Computed values

aluminum orthotantalate (space group Cmc2_1), +1.5% axial strain in the [001] direction; PBEsol0; theoretical E_gap 5.73 eV
α-trizinc diphosphide (space group P4_2/nmc), biaxially strained by +2% in the (001) plane; HSE06@PBE; theoretical E_gap 0.55 eV [experiment: unstrained Zn3P2 (tetragonal, P42/nmc): band gap = 1.5 eV (direct)]
Al2SbAs (space group P-4m2), P222 ordering; HSE; theoretical E_gap 1.39 eV
K2TaNbO6 (space group P4/mmm); HSE06@PBE; theoretical E_gap 3.66 eV [experiment: KTa0.5Nb0.5O3 (alloy): band gap = 3.6 eV]
beta-quartz silicon(IV) oxide; PBE+D3; theoretical E_gap 6.22 eV [experiment: SiO2 (quartz, P3121): band gap = 9.0 eV (approximate)]
TlScTi2S6 (space group Pmm2); PBE0; theoretical E_gap 1.55 eV
Nb6CN2 (space group P-3m1), biaxially strained by -2% in the (0001) plane; AM05; theoretical E_gap 0.00 eV
chromium(III) nitride (space group P-6m2), [1-100]–[11-20] shear strain: +2.25%; LDA; theoretical E_gap 0.00 eV
ZrSi2O6 (space group C222); mBJ; theoretical E_gap 6.40 eV
LuAgSe2 (space group P212121), +1.2% uniaxial strain along [100]; HSE06@PBE; theoretical E_gap 2.20 eV
Zn4SSeTe2 (space group P3m1); GGA-PBE; theoretical E_gap 0.37 eV
Sc2Cd3Sb4 (space group P-43m), pressurized to 1 GPa; LDA; theoretical E_gap 0.53 eV